Relaxed structures from a DFT study of these cases:
- H2 adsorbed on amorphous SiO2 with 4.1 OH per nm², carrying the product of O-H* + WCl5 → O-WCl4* + HCl
- the reaction WCl4* + H2 → WHCl3* + HCl on amorphous SiO2 with 4.1 OH per nm², carrying the product of O-H* + WCl5 → O-WCl4* + HCl

They can include metastable forms and reference structures, such as a clean host or a free molecule. Learned potentials proposed many of the starting structures, and made any amorphous part.

A slab (Cl4H13O60Si29W, net moment 1 μB), relaxed in r2SCAN+rVV10 with the first 34 atoms held:
107
Lattice="12.0481 0 0 -0.1842 12.0409 0 0 0 27.5" pbc="T T F"
H 6.495 8.504 6
H 1.397 2.37 6.221
H 5.891 4.253 6.189
H 11.44 11.547 6.236
O 0.269 11.59 6.618
O 0.771 2.226 6.933
O 8.161 3.645 7.092
H 10.634 4.226 7.212
Si 6.606 3.958 7.436
Si 6.571 8.685 7.449
Si 0.771 0.764 7.654
O 7.192 10.182 7.744
H 2.94 4.14 7.884
Si 9.444 3.98 8.027
O 5.941 2.668 8.148
O 7.549 7.546 8.092
O 5.076 8.57 8.086
O 2.237 0.405 8.21
O 6.488 5.182 8.481
O 9.145 0.083 8.704
O 11.695 0.874 8.784
O 9.067 5.368 8.81
O 3.884 10.753 8.875
O 9.703 2.679 8.951
Si 7.654 6.183 8.968
Si 7.948 10.878 9
Si 3.326 0.06 9.346
Si 10.2 1.178 9.301
Si 4.285 9.267 9.312
O 8.806 9.659 9.647
O 2.968 8.441 9.835
O 6.863 11.426 10.101
O 5.329 9.28 10.562
O 2.308 11.819 10.685
Si 3.008 4.298 9.33
O 3.018 5.893 9.463
O 4.471 1.162 9.656
Si 5.355 2.515 9.658
O 4.376 3.744 9.988
O 1.796 3.6 10.15
O 7.312 6.458 10.521
Si 2.855 7.023 10.574
O 6.534 2.62 10.774
O 10.345 1.092 10.901
Si 9.183 9.483 11.223
O 1.413 6.798 11.282
O 10.657 10.025 11.514
O 11.73 3.28 11.556
O 4.134 7.036 11.585
O 9.041 3.17 11.73
Si 1.299 3.318 11.67
Si 7.085 11.498 11.707
O 8.998 7.971 11.751
Si 10.454 2.361 11.916
Si 4.966 8.405 11.924
Si 7.607 2.445 11.969
Si 7.659 7.082 11.961
Si 2.001 0.29 12.136
O 7.941 0.868 12.064
O 8.146 10.357 12.108
O 1.96 1.924 12.208
O 0.314 11.818 12.354
O 6.4 7.95 12.528
O 1.707 4.582 12.636
Si 1.186 6.127 12.745
O 5.834 11.337 12.715
Si 11.409 10.618 12.818
O 3.991 9.259 12.88
O 7.958 5.93 13.048
O 11.714 6.143 13.327
O 2.742 11.614 13.259
O 10.732 1.813 13.397
O 0.228 9.363 13.352
O 7.078 2.829 13.457
O 1.934 7.191 13.735
O 10.351 11.261 13.891
Si 3.362 10.289 13.97
O 9.374 4.137 14.41
Si 8.658 5.578 14.448
Si 1.139 8.485 14.368
H 7.945 10.337 14.367
Si 5.932 11.33 14.373
Si 10.285 0.725 14.503
O 8.738 1.083 14.838
Si 7.356 1.916 14.785
O 6.189 0.817 14.885
Si 11.319 6.488 14.885
O 9.71 6.723 14.913
O 2.274 9.503 14.889
O 7.137 10.392 14.886
O 4.55 10.744 14.946
H 10.172 4.045 14.953
O 0.07 7.813 15.398
H 6.632 5.974 15.473
O 7.454 5.478 15.588
O 11.723 5.164 15.73
O 11.176 0.823 15.84
O 7.206 2.871 16.097
H 10.908 1.454 16.516
H 11.42 5.057 16.64
Cl 5.024 4.707 17.127
W 7.252 4.149 17.416
Cl 9.618 3.67 17.586
Cl 7.694 6.116 18.478
Cl 6.852 2.875 19.221
H 8.645 10.348 22.638
H 7.989 10.334 22.983

A slab (Cl4H13O60Si29W, net moment 1 μB), relaxed in r2SCAN+rVV10 with the first 34 atoms held:
107
Lattice="12.0481 0 0 -0.1842 12.0409 0 0 0 27.5" pbc="T T F"
H 6.495 8.504 6
H 1.397 2.37 6.221
H 5.891 4.253 6.189
H 11.44 11.547 6.236
O 0.269 11.59 6.618
O 0.771 2.226 6.933
O 8.161 3.645 7.092
H 10.634 4.226 7.212
Si 6.606 3.958 7.436
Si 6.571 8.685 7.449
Si 0.771 0.764 7.654
O 7.192 10.182 7.744
H 2.94 4.14 7.884
Si 9.444 3.98 8.027
O 5.941 2.668 8.148
O 7.549 7.546 8.092
O 5.076 8.57 8.086
O 2.237 0.405 8.21
O 6.488 5.182 8.481
O 9.145 0.083 8.704
O 11.695 0.874 8.784
O 9.067 5.368 8.81
O 3.884 10.753 8.875
O 9.703 2.679 8.951
Si 7.654 6.183 8.968
Si 7.948 10.878 9
Si 3.326 0.06 9.346
Si 10.2 1.178 9.301
Si 4.285 9.267 9.312
O 8.806 9.659 9.647
O 2.968 8.441 9.835
O 6.863 11.426 10.101
O 5.329 9.28 10.562
O 2.308 11.819 10.685
Si 3.011 4.298 9.33
O 3.021 5.894 9.463
O 4.471 1.162 9.656
Si 5.356 2.514 9.659
O 4.378 3.744 9.989
O 1.799 3.601 10.151
O 7.31 6.459 10.52
Si 2.855 7.023 10.574
O 6.534 2.617 10.776
O 10.345 1.092 10.901
Si 9.183 9.482 11.223
O 1.412 6.797 11.279
O 10.658 10.022 11.511
O 11.729 3.282 11.551
O 4.133 7.037 11.587
O 9.041 3.171 11.73
Si 1.298 3.318 11.67
O 8.999 7.969 11.75
Si 7.086 11.498 11.707
Si 10.454 2.363 11.914
Si 4.967 8.405 11.924
Si 7.609 2.443 11.972
Si 7.66 7.08 11.96
Si 1.999 0.29 12.136
O 7.946 0.867 12.066
O 8.144 10.354 12.107
O 1.957 1.924 12.209
O 0.312 11.818 12.353
O 6.4 7.947 12.529
O 1.702 4.583 12.638
Si 1.18 6.128 12.742
O 5.834 11.342 12.716
Si 11.406 10.617 12.815
O 3.994 9.26 12.883
O 7.961 5.924 13.041
O 11.706 6.147 13.321
O 2.739 11.614 13.259
O 10.734 1.819 13.395
O 0.225 9.365 13.355
O 7.084 2.827 13.461
O 1.928 7.193 13.731
O 10.341 11.26 13.881
Si 3.363 10.29 13.971
O 9.364 4.137 14.431
Si 1.137 8.486 14.368
H 7.943 10.33 14.362
Si 5.935 11.333 14.374
Si 10.294 0.725 14.499
Si 8.648 5.579 14.45
Si 7.367 1.92 14.794
O 6.203 0.817 14.892
O 8.754 1.093 14.854
Si 11.314 6.488 14.88
O 9.705 6.72 14.916
O 2.274 9.502 14.888
O 7.137 10.39 14.884
O 4.549 10.752 14.946
H 10.167 4.061 14.969
H 6.573 5.928 15.376
O 0.066 7.811 15.397
O 7.42 5.503 15.568
O 11.722 5.157 15.717
O 11.216 0.793 15.815
O 7.213 2.884 16.097
H 11.057 1.475 16.474
H 11.473 5.078 16.645
Cl 4.918 4.637 16.963
W 7.156 4.19 17.393
H 0.837 2.755 17.473
Cl 9.52 3.845 17.657
H 0.316 2.855 17.993
Cl 7.419 6.189 18.455
Cl 6.722 2.921 19.195

A slab (Cl4H11O60Si29W, net moment 1 μB), relaxed in r2SCAN+rVV10 with the first 34 atoms held:
105
Lattice="12.0481 0 0 -0.1842 12.0409 0 0 0 27.5" pbc="T T F"
H 6.495 8.504 6
H 1.397 2.37 6.221
H 5.891 4.253 6.189
H 11.44 11.547 6.236
O 0.269 11.59 6.618
O 0.771 2.226 6.933
O 8.161 3.645 7.092
H 10.634 4.226 7.212
Si 6.606 3.958 7.436
Si 6.571 8.685 7.449
Si 0.771 0.764 7.654
O 7.192 10.182 7.744
H 2.94 4.14 7.884
Si 9.444 3.98 8.027
O 5.941 2.668 8.148
O 7.549 7.546 8.092
O 5.076 8.57 8.086
O 2.237 0.405 8.21
O 6.488 5.182 8.481
O 9.145 0.083 8.704
O 11.695 0.874 8.784
O 9.067 5.368 8.81
O 3.884 10.753 8.875
O 9.703 2.679 8.951
Si 7.654 6.183 8.968
Si 7.948 10.878 9
Si 3.326 0.06 9.346
Si 10.2 1.178 9.301
Si 4.285 9.267 9.312
O 8.806 9.659 9.647
O 2.968 8.441 9.835
O 6.863 11.426 10.101
O 5.329 9.28 10.562
O 2.308 11.819 10.685
Si 3.008 4.298 9.33
O 3.019 5.894 9.462
O 4.471 1.162 9.656
Si 5.355 2.515 9.659
O 4.376 3.744 9.988
O 1.795 3.602 10.149
O 7.314 6.457 10.523
Si 2.855 7.022 10.573
O 6.533 2.621 10.775
O 10.344 1.091 10.901
Si 9.184 9.483 11.223
O 1.413 6.797 11.278
O 10.658 10.024 11.512
O 11.729 3.279 11.555
O 4.134 7.036 11.584
O 9.04 3.169 11.73
Si 1.298 3.318 11.67
Si 7.085 11.497 11.707
O 8.998 7.97 11.752
Si 10.453 2.36 11.917
Si 4.965 8.405 11.923
Si 7.606 2.445 11.97
Si 7.659 7.082 11.963
Si 2.001 0.291 12.136
O 7.939 0.868 12.065
O 8.148 10.357 12.108
O 1.96 1.925 12.207
O 0.314 11.819 12.352
O 6.4 7.951 12.528
O 1.705 4.583 12.635
Si 1.184 6.128 12.742
O 5.834 11.334 12.715
Si 11.41 10.617 12.815
O 3.989 9.259 12.878
O 7.955 5.933 13.055
O 11.712 6.148 13.323
O 0.231 9.363 13.347
O 2.742 11.616 13.259
O 10.733 1.811 13.397
O 7.079 2.828 13.46
O 1.933 7.193 13.729
O 10.353 11.257 13.89
Si 3.362 10.289 13.969
O 9.381 4.138 14.399
Si 1.14 8.486 14.365
H 7.948 10.339 14.372
Si 5.933 11.327 14.372
Si 10.287 0.722 14.502
Si 8.662 5.576 14.451
O 8.738 1.076 14.834
Si 7.358 1.91 14.785
O 6.189 0.814 14.884
Si 11.323 6.489 14.883
O 9.714 6.721 14.917
O 2.274 9.503 14.888
O 7.137 10.389 14.887
O 4.55 10.741 14.945
H 10.17 4.034 14.953
O 0.07 7.816 15.396
H 6.658 5.98 15.523
O 7.47 5.463 15.603
O 11.739 5.165 15.722
O 11.174 0.82 15.841
O 7.213 2.861 16.102
H 10.904 1.457 16.511
H 11.448 5.051 16.634
Cl 5.085 4.715 17.225
W 7.31 4.121 17.433
Cl 9.674 3.596 17.549
Cl 7.825 6.076 18.487
Cl 6.942 2.84 19.239

A slab (Cl3H12O60Si29W, net moment 1 μB), relaxed in r2SCAN+rVV10 with the first 34 atoms held:
105
Lattice="12.0481 0 0 -0.1842 12.0409 0 0 0 27.5" pbc="T T F"
H 6.495 8.504 6
H 1.397 2.37 6.221
H 5.891 4.253 6.189
H 11.44 11.547 6.236
O 0.269 11.59 6.618
O 0.771 2.226 6.933
O 8.161 3.645 7.092
H 10.634 4.226 7.212
Si 6.606 3.958 7.436
Si 6.571 8.685 7.449
Si 0.771 0.764 7.654
O 7.192 10.182 7.744
H 2.94 4.14 7.884
Si 9.444 3.98 8.027
O 5.941 2.668 8.148
O 7.549 7.546 8.092
O 5.076 8.57 8.086
O 2.237 0.405 8.21
O 6.488 5.182 8.481
O 9.145 0.083 8.704
O 11.695 0.874 8.784
O 9.067 5.368 8.81
O 3.884 10.753 8.875
O 9.703 2.679 8.951
Si 7.654 6.183 8.968
Si 7.948 10.878 9
Si 3.326 0.06 9.346
Si 10.2 1.178 9.301
Si 4.285 9.267 9.312
O 8.806 9.659 9.647
O 2.968 8.441 9.835
O 6.863 11.426 10.101
O 5.329 9.28 10.562
O 2.308 11.819 10.685
Si 3.007 4.296 9.33
O 3.015 5.892 9.462
O 4.471 1.162 9.657
Si 5.356 2.516 9.66
O 4.376 3.745 9.988
O 1.796 3.597 10.15
O 7.308 6.461 10.519
Si 2.855 7.022 10.573
O 6.531 2.623 10.782
O 10.342 1.092 10.902
Si 9.186 9.481 11.222
O 1.414 6.797 11.282
O 10.663 10.019 11.507
O 11.729 3.276 11.558
O 4.136 7.034 11.582
O 9.039 3.169 11.745
Si 1.298 3.314 11.67
O 8.998 7.97 11.748
Si 7.087 11.495 11.707
Si 10.453 2.358 11.92
Si 4.967 8.402 11.922
Si 7.604 2.444 11.979
Si 7.659 7.08 11.96
Si 2.003 0.288 12.137
O 7.937 0.867 12.066
O 8.154 10.359 12.107
O 1.96 1.922 12.21
O 0.317 11.814 12.353
O 6.402 7.953 12.528
O 1.707 4.579 12.635
Si 1.185 6.122 12.744
O 5.838 11.327 12.717
Si 11.414 10.609 12.811
O 3.987 9.254 12.876
O 7.959 5.926 13.039
O 11.712 6.138 13.322
O 0.235 9.354 13.342
O 2.744 11.612 13.26
O 10.732 1.81 13.401
O 7.076 2.814 13.474
O 1.935 7.184 13.735
O 10.357 11.248 13.885
Si 3.361 10.283 13.967
Si 1.14 8.479 14.365
H 7.951 10.326 14.379
Si 5.935 11.312 14.374
Si 10.296 0.711 14.501
O 9.316 4.155 14.471
Si 8.621 5.611 14.469
O 8.745 1.057 14.835
Si 7.365 1.89 14.789
O 6.196 0.795 14.896
Si 11.306 6.494 14.873
O 9.704 6.751 14.891
O 2.273 9.498 14.888
O 7.134 10.365 14.886
O 4.551 10.729 14.946
H 10.114 4.064 15.014
O 0.068 7.811 15.395
O 7.44 5.55 15.614
O 11.692 5.166 15.725
H 6.749 6.22 15.654
O 11.185 0.802 15.838
O 7.227 2.823 16.13
H 10.919 1.444 16.506
H 11.466 5.087 16.658
W 7.399 4.01 17.503
Cl 9.728 3.417 17.601
Cl 5.166 4.53 17.573
Cl 7.947 5.858 18.697
H 7.21 2.95 18.785

A slab (Cl4H11O60Si29W, net moment 1 μB), relaxed in r2SCAN+rVV10 with the first 34 atoms held:
105
Lattice="12.0481 0 0 -0.1842 12.0409 0 0 0 27.5" pbc="T T F"
H 6.495 8.504 6
H 1.397 2.37 6.221
H 5.891 4.253 6.189
H 11.44 11.547 6.236
O 0.269 11.59 6.618
O 0.771 2.226 6.933
O 8.161 3.645 7.092
H 10.634 4.226 7.212
Si 6.606 3.958 7.436
Si 6.571 8.685 7.449
Si 0.771 0.764 7.654
O 7.192 10.182 7.744
H 2.94 4.14 7.884
Si 9.444 3.98 8.027
O 5.941 2.668 8.148
O 7.549 7.546 8.092
O 5.076 8.57 8.086
O 2.237 0.405 8.21
O 6.488 5.182 8.481
O 9.145 0.083 8.704
O 11.695 0.874 8.784
O 9.067 5.368 8.81
O 3.884 10.753 8.875
O 9.703 2.679 8.951
Si 7.654 6.183 8.968
Si 7.948 10.878 9
Si 3.326 0.06 9.346
Si 10.2 1.178 9.301
Si 4.285 9.267 9.312
O 8.806 9.659 9.647
O 2.968 8.441 9.835
O 6.863 11.426 10.101
O 5.329 9.28 10.562
O 2.308 11.819 10.685
Si 3.008 4.297 9.33
O 3.017 5.893 9.463
O 4.471 1.162 9.656
Si 5.355 2.515 9.658
O 4.376 3.744 9.988
O 1.796 3.6 10.15
O 7.312 6.458 10.522
Si 2.855 7.023 10.574
O 6.534 2.62 10.774
O 10.345 1.092 10.901
Si 9.183 9.483 11.223
O 1.413 6.798 11.282
O 10.658 10.023 11.515
O 11.73 3.28 11.556
O 4.134 7.036 11.584
O 9.041 3.169 11.73
Si 1.3 3.317 11.671
Si 7.085 11.497 11.707
O 8.998 7.97 11.75
Si 10.454 2.361 11.916
Si 4.966 8.405 11.923
Si 7.607 2.444 11.969
Si 7.659 7.082 11.961
Si 2.001 0.289 12.136
O 7.942 0.868 12.064
O 8.147 10.356 12.108
O 1.96 1.923 12.208
O 0.314 11.817 12.355
O 6.4 7.95 12.528
O 1.709 4.582 12.635
Si 1.188 6.126 12.746
O 5.835 11.336 12.715
Si 11.409 10.616 12.819
O 3.991 9.259 12.88
O 7.956 5.931 13.05
O 11.716 6.141 13.329
O 2.742 11.614 13.259
O 10.732 1.813 13.397
O 0.228 9.361 13.354
O 7.078 2.829 13.457
O 1.936 7.191 13.734
O 10.351 11.26 13.891
Si 3.363 10.289 13.97
O 9.376 4.138 14.409
Si 8.659 5.579 14.448
Si 1.14 8.484 14.369
H 7.947 10.335 14.373
Si 5.933 11.33 14.373
Si 10.285 0.725 14.503
O 8.739 1.084 14.839
Si 7.356 1.916 14.786
O 6.19 0.816 14.885
H 10.176 4.045 14.948
Si 11.321 6.487 14.886
O 9.713 6.723 14.914
O 2.275 9.502 14.889
O 7.136 10.39 14.888
O 4.55 10.744 14.946
O 0.072 7.811 15.4
H 6.642 5.986 15.486
O 7.457 5.479 15.591
O 11.722 5.162 15.732
O 11.176 0.822 15.839
O 7.203 2.873 16.096
H 10.91 1.452 16.516
H 11.413 5.054 16.64
Cl 5.021 4.714 17.122
W 7.249 4.152 17.416
Cl 9.614 3.671 17.591
Cl 7.689 6.117 18.483
Cl 6.842 2.877 19.219

A slab (Cl3H12O60Si29W, net moment 1 μB), relaxed in r2SCAN+rVV10 with the first 34 atoms held:
105
Lattice="12.0481 0 0 -0.1842 12.0409 0 0 0 27.5" pbc="T T F"
H 6.495 8.504 6
H 1.397 2.37 6.221
H 5.891 4.253 6.189
H 11.44 11.547 6.236
O 0.269 11.59 6.618
O 0.771 2.226 6.933
O 8.161 3.645 7.092
H 10.634 4.226 7.212
Si 6.606 3.958 7.436
Si 6.571 8.685 7.449
Si 0.771 0.764 7.654
O 7.192 10.182 7.744
H 2.94 4.14 7.884
Si 9.444 3.98 8.027
O 5.941 2.668 8.148
O 7.549 7.546 8.092
O 5.076 8.57 8.086
O 2.237 0.405 8.21
O 6.488 5.182 8.481
O 9.145 0.083 8.704
O 11.695 0.874 8.784
O 9.067 5.368 8.81
O 3.884 10.753 8.875
O 9.703 2.679 8.951
Si 7.654 6.183 8.968
Si 7.948 10.878 9
Si 3.326 0.06 9.346
Si 10.2 1.178 9.301
Si 4.285 9.267 9.312
O 8.806 9.659 9.647
O 2.968 8.441 9.835
O 6.863 11.426 10.101
O 5.329 9.28 10.562
O 2.308 11.819 10.685
Si 3.007 4.298 9.331
O 3.006 5.893 9.472
O 4.47 1.163 9.657
Si 5.356 2.516 9.661
O 4.378 3.747 9.987
O 1.797 3.594 10.151
O 7.303 6.461 10.518
Si 2.852 7.025 10.582
O 6.528 2.619 10.788
O 10.352 1.094 10.9
Si 9.187 9.475 11.22
O 1.419 6.799 11.308
O 10.668 10.004 11.502
O 11.734 3.287 11.568
O 4.135 7.039 11.587
O 9.042 3.165 11.725
Si 1.305 3.317 11.674
O 8.994 7.964 11.747
Si 7.092 11.494 11.706
Si 10.458 2.363 11.917
Si 4.963 8.411 11.925
Si 7.611 2.441 11.977
Si 7.645 7.086 11.959
Si 2.005 0.289 12.137
O 7.947 0.864 12.064
O 8.159 10.357 12.106
O 1.959 1.922 12.211
O 0.322 11.806 12.351
O 6.399 7.969 12.527
O 1.734 4.575 12.64
O 5.844 11.33 12.719
Si 1.213 6.119 12.773
Si 11.424 10.595 12.803
O 3.984 9.267 12.875
O 7.919 5.932 13.049
O 0.252 9.343 13.33
O 2.752 11.626 13.262
O 10.738 1.799 13.393
O 11.756 6.106 13.386
O 7.107 2.813 13.479
O 1.961 7.191 13.755
O 10.362 11.232 13.875
Si 3.368 10.298 13.97
O 9.451 4.2 14.316
Si 8.69 5.616 14.417
Si 1.158 8.488 14.37
H 7.948 10.303 14.353
Si 5.946 11.316 14.376
Si 10.307 0.695 14.488
O 8.765 1.052 14.844
Si 7.385 1.889 14.798
O 9.707 6.815 14.823
O 6.211 0.799 14.899
H 10.203 4.093 14.919
Si 11.306 6.526 14.908
O 2.279 9.519 14.892
O 7.148 10.371 14.883
O 4.56 10.74 14.947
O 0.084 7.838 15.407
O 7.589 5.432 15.648
O 11.224 0.772 15.81
O 11.593 5.237 15.857
H 6.996 6.147 15.921
O 7.259 2.837 16.126
H 11.008 1.414 16.49
H 11.246 5.281 16.761
H 9.439 3.526 16.886
W 7.875 4.014 17.387
Cl 6.111 5.352 18.191
Cl 9.339 5.666 18.188
Cl 7.982 2.574 19.104
